{"compound": "gas-phase reaction AlEt3(NH3) → AlEt3 + NH3", "method": "CCSD(T)//PBE0-D3(BJ)", "bond-breaking enthalpy at 298 K [kJ/mol]": 100.1}